HSE06 on r2SCAN geometries run on amorphous In-Ga-Zn oxide (In:Ga:Zn = 2:1:3), O atom (bonded to 2 In and 2 Zn; 3.01 Å from the defect) at an O vacancy (charge +2; the missing O was bonded to 1 In, 1 Ga and 2 Zn; nearest metals Zn at 2.1 Å, Zn at 2.2 Å, In at 2.4 Å, Ga at 2.5 Å and In at 3.0 Å) (remark: such values missed their lab check; a learned potential made the glass) finished: ¹⁷O quadrupolar coupling constant C_Q = 2.98 MHz
ωB97M-V//ωB97X-D3(BJ) run on gaseous Ru(PMe3)⁻, doublet, anion of: (trimethylphosphine)ruthenium (remark: spin-contaminated) finished: electronic energy of the S = 3/2 state relative to the S = 1/2 state = 0.20 eV
r2SCAN+rVV10 run on native copper oxide modeled as Cu2O(100) with 5.6 bridging OH nm⁻², reaction C2H3O2* + H2 → AcOH + H* at a full inhibitor layer of acetic acid (bound by AcOH + OH* → C2H3O2* + H2O; 5.6 per nm²), 1.43 nm² periodic slab model (remark: the reference surface relaxed to a lower form) finished: dTS(H–O) of the bond formed in the reaction = 1.28 angstrom, dTS(H–Cu) of the bond formed in the reaction = 1.53 angstrom, H-H separation in the transition state, bond broken in the reaction = 1.00 angstrom, O-Cu interatomic distance at the TS geometry (shorter of two bonds broken in the reaction) = 1.86 angstrom, oxygen–copper distance in the transition state for the longer of the two such bonds broken in the reaction = 2.29 angstrom, lower limit on the imaginary-mode wavenumber at the TS = 599 cm⁻¹
r2SCAN+rVV10//rev-vdW-DF2 run on Al(C2H5)3 adsorbed on the CO-precovered (4.3 nm⁻²), Al/Ni-terminated NiAl(110) surface, periodic surface cell of 0.94 square nanometres (remark: the same calculation in rev-vdW-DF2 missed its lab check on clean surfaces; it may split as it lands) finished: energy of adsorption (negative = exothermic) = -1.42 eV, change in adsorption energy relative to the clean surface (positive = weaker binding) = -0.05 eV
DFT-HSE06 run on polar orthorhombic HfO2 with Zr substituting for 75% of the cations, fully relaxed Zr24Hf8O64 supercell, one special quasi-random structure (remark: not checked against measurements) finished: mean electronic dielectric constant = 4.62
PBE0-D3(BJ)/SMD//B3LYP-D4 run on Si-Si bond cleavage by aqueous HF2⁻ at SiH2-SiH2 in the SiH2(SiH2)4 ring cluster model of amorphous silicon, with 3 extra explicit water molecules and 1 M etchant, via an associative route (remark: this method missed its lab check; no saddle was found, so a constrained structure stands in for it) finished: ΔG(separated reactants → TS3, 25 °C) for Si–F formation coupled with 2 H transfers = 91.6 kJ/mol
DFT-HSE06 run on rock salt magnesium monoxide, H-H pair (H_{i}–H_{i}), charge -1, spin 1/2, about D2h symmetry, nucleus: Mg with 2 H at 1.76 Å and 4 O at 2.03 to 2.14 Å, 1.76 Å from the atom with the most spin, mean of 2 alike (remark: this charge is never the stable one; the isotropic part lacks core polarization) finished: principal value of A(²⁵Mg) with the lowest magnitude = 5.83 MHz, ²⁵Mg principal hyperfine coupling constant of intermediate magnitude = 7.36 MHz, principal value of A(²⁵Mg) with the greatest magnitude = 7.75 MHz
a mean-field microkinetic model on RPBE//rev-vdW-DF2 (worse than guessing on published processes) run on thermal ALD of RhAl on Al/Rh-terminated RhAl(110) from Rh(Me-amd)(CO)2, then Al(CH3)2Cl, then H2, doses: 10 Pa for 2 s then 100 Pa for 10 s then 100 Pa for 10 s, with 5 s purges, Me-amd: N,N'-dimethylacetamidinate (remark: this model missed its lab check; growth from the precursor alone may be false; the precursor already loosens a ligand as it lands; the model has no sink for the precursor's carbon, so any that stays limits growth; unlimited, CVD-like growth from an endless supply of gas, off the film's composition, with solid C favoured) finished: net number of Al atoms deposited per unit area per cycle at 100 °C = 0.00 atoms/nm², net number of Rh atoms deposited per unit area per cycle at 100 °C = 2.4 atoms/nm², net number of Al atoms deposited per unit area per cycle at 200 °C = 6.6 atoms/nm², net number of Rh atoms deposited per unit area per cycle at 200 °C = 590 atoms/nm², net number of Al atoms deposited per unit area per cycle at 300 °C = 84 atoms/nm², net number of Rh atoms deposited per unit area per cycle at 300 °C = 9400 atoms/nm²
HSE06 ΔSCF run on nitrided SiO2 on Si0.75Ge0.25(110) strained to Si, mean line of the regular Si atoms inside the Si0.75Ge0.25 in a stack (remark: one small model of the interface) finished: binding energy Eb of silicon 2p electrons from the top of the Si0.75Ge0.25 valence band, anchored to one experimental line = 99.38 eV
r2SCAN+rVV10 run on perovskite cell of 4 SrTiO3 units with 1 of its titanium atoms replaced by zirconium, P1 film in (001) orientation, strained +1% along both in-plane directions, a ≤ b in the pseudocubic basis (remark: this method missed its lab check; for one orientation of the dopants; the cell is polar, so this may be a frozen ferroelectric's response; r2SCAN+rVV10 missed a lab check of how strain shifts anatase's soft mode; omits the quantum motion that keeps real SrTiO3 non-polar) finished: wavenumber of the soft transverse optical phonon polarised along a = 136 cm⁻¹, soft-mode frequency along the b axis = 45 cm⁻¹, c-axis soft-mode frequency = 154 cm⁻¹, proportion of the ionic dielectric response along a arising from the soft phonon = 0.13, soft-mode share of the b-axis lattice permittivity = 0.13, Δε_soft/ε_ion along c = 0.16
HSE06 on r2SCAN geometries run on amorphous indium gallium zinc oxide with an atomic ratio of In:Ga:Zn = 1:2:1, O atom (bonded to 2 In, 1 Ga and 1 Zn; to 2 In and 1 Ga without the defect; 3.93 Å from the defect) at an O vacancy holding two H (charge +2; as one H on metal and a hydroxyl; the missing O was bonded to 2 In, 1 Ga and 1 Zn; nearest metals Zn at 2.0 Å, Ga at 2.1 Å, In at 2.5 Å, In at 2.9 Å and Ga at 3.2 Å) (remark: such values missed their lab check; a learned potential made the glass) finished: ¹⁷O quadrupolar coupling constant C_Q = 4.03 MHz
r2SCAN ΔSCF on r2SCAN+rVV10 geometries run on bare AlN(10-10) surface, O atom (in C3H7O; bonded to C, and to Al of the surface) of reacted iPrOH (split into C3H7O (on Al) and H (on N)), surface concentration Γ = 1.08 nm⁻² (remark: its lab check passed, but had no case like this; other products may be lower) finished: O 1s binding energy (referenced to the vacuum level of the adsorbate-free surface, calibrated to one measured line) = 535.43 eV